Simulation summary

- monoclinic HfO$_2$(-111):S (6.9 S per nm² in place of O, initially bare), recoil ejection of Hf from the surface, kick along the outward normal to the Hf atom, which has 5 Hf-S bonds to the surface and lies 1.21 Å below the highest atom, 1.31 nm² cell at 0 K, one trajectory after a recoil of 16.09 eV, the departing fragment being the kicked atoms with any ligands that hung on them, less any that have broken away: r²SCAN molecular dynamics surface-normal kinetic energy of the escaping fragment at 13.99 fs 14.52 eV, surface-normal kinetic energy of the escaping fragment at 25.63 fs 12.89 eV, surface-normal kinetic energy of the escaping fragment at 40.42 fs 11.53 eV, surface-normal kinetic energy of the escaping fragment at 53.45 fs 10.24 eV, surface-normal kinetic energy of the escaping fragment at 70.38 fs 8.20 eV, surface-normal kinetic energy of the escaping fragment at 88.38 fs 6.09 eV
- (-111)-oriented hydroxylated monoclinic ZrO$_2$ with 4.5 bridging OH per nm², recoil ejection of Zr from the surface, kick along the outward normal to the Zr atom, which has 6 Zr-O bonds to the surface and lies 2.05 Å below the highest atom, 1.33 nm² cell at 0 K, one trajectory after a recoil of 23.0 eV, the departing fragment being the kicked atoms with any ligands that hung on them, less any that have broken away: r²SCAN molecular dynamics (remark: may be off, as the trajectory didn't conserve energy well) surface-normal kinetic energy of the escaping fragment at 7.85 fs 21.01 eV, surface-normal kinetic energy of the escaping fragment at 16.21 fs 17.74 eV, surface-normal kinetic energy of the escaping fragment at 23.68 fs 14.32 eV, surface-normal kinetic energy of the escaping fragment at 34.18 fs 9.32 eV, surface-normal kinetic energy of the escaping fragment at 47.68 fs 4.59 eV, surface-normal kinetic energy of the escaping fragment at 64.18 fs 3.43 eV
- a-SiO$_2$ with F (reconstructed), recoil ejection of SiF from the surface, 23.14 eV kick of the SiF group as a whole away from the surface along its normal, attached through 3 Si-O bonds, Si 1.22 Å below the topmost atom, 1.45 nm² cell at 0 K, one trajectory, fragment = kicked atoms with any co-departing ligands, minus dropped ones: r²SCAN molecular dynamics (remark: a learned potential made the glass) surface-normal kinetic energy of the escaping fragment at 72.21 fs 0.62 eV, surface-normal kinetic energy of the escaping fragment at 102.9 fs 0.47 eV, surface-normal kinetic energy of the escaping fragment at 136.59 fs 0.41 eV